{"compound": "TaCu", "space_group": "R-3m", "system": "neutral Cu-on-Ta antisite, 32-atom cell, Cu-rich", "method": "PW91", "remark": "doubtful: it includes the strain energy of another functional's geometry", "formation energy [eV]": 0.4}